Simulation summary

When CO$_{2}$ on clean Si$_{0.5}$Ge$_{0.5}$(100)-p(2×2) with buckled dimers (0.82 intact molecules per nm²) is calculated with r2SCAN+rVV10 (remark: one random arrangement of the alloy), the shortest interfacial C-Ge bond, adsorbate C to substrate Ge is 2.08 angstrom, the shortest interfacial O-Si bond, adsorbate O to substrate Si is 1.73 angstrom and the largest change in d(C–O) from the free to the adsorbed molecule is 0.211 angstrom.

We ran a collision-limit estimate on r2SCAN-D4//PBE0-D3(BJ) on the gas-phase reaction SbCl3(NH3) → SbCl3 + NH3 (remark: not checked against measurements) and found that its log10 k$_{∞}$ (s⁻¹), upper bound, 200 °C is 11.8 and its log10 k$_{∞}$ (s⁻¹), upper bound, 300 °C is 12.6.

We ran B3LYP-D4/C-PCM on the intermediate in the aqueous cleavage of the Si-Cl bond of Si(OSiH3)3-Cl (a cluster model of SiO2 with leftover Cl) by acid hydrolysis with H3O⁺ (3 further explicit waters, etchant at 1 mol/L, associative path; at this point: adduct) and found that its d(Si–Cl) for the bond to the leaving group is 2.304 angstrom.

We ran ωB97X-D3(BJ) on gaseous MoMeCl (name: chloro(methyl)molybdenum) and found that its zero point energy (ZPE) is 0.961 eV, its harmonic frequency of the softest vibrational mode is 101 cm⁻¹ and its highest harmonic frequency is 3135 cm⁻¹.